Task: estimate the TASK result for Ga on Al's site near the interface of Al2O3 on GaN(0001) (3.1 Å into the amorphous Al2O3 from interface 2, the N face, (000-1), of GaN against Al2O3, at a site bonded to 4 O) (remark: one site in one model; shallow levels aren't counted).
Answer: charge state stable throughout the band gap of GaN 0.00 e

Task: estimate the r2SCAN result for an O atom (bonded to 2 In, 1 Ga and 1 Zn at 1.86 to 2.19 Å) in amorphous indium gallium zinc oxide with an atomic ratio of In:Ga:Zn = 4:1:1 (melt-quench model no. 7, without defects) (remark: such values missed their lab check; a learned potential made the glass).
Answer: ¹⁷O quadrupolar coupling constant C_Q 2.81 MHz and quadrupolar asymmetry 0.53

Task: estimate the r2SCAN result for the oxygen vacancy near the interface between HfO2 and Ga-terminated GaAs(001) (0.4 Å into the amorphous HfO2 from interface 2, the lower cation-terminated (001) face of GaAs against HfO2, at a site bonded to 2 Ga + 1 Hf) (remark: one site in one model; the same calculation in HSE06 missed its lab check).
Answer: effective U for charge state 0 1.88 eV and effective U for charge state -1 -0.08 eV

Task: estimate the PBEsol result for the band of the C-C stretch of CH bonded to two C and Hf (mixed with the bend of CH bonded to two C and Hf; C-C stretch of CH3 bonded to C; the highest in wavenumber of 3 such; one mode per cell) at the reacting site after the step N-H* + Hf(MeCp)2Me(OMe) → N-Hf(MeCp)2(OMe)* + CH4 on β-Si3N4(0001) with 6.0 NH2/nm² and 6.0 NH/nm² (1.5 nm² per periodic cell) (remark: not checked against measurements; the product may have lower forms).
Answer: out-of-plane IR intensity per cell 3.5 km/mol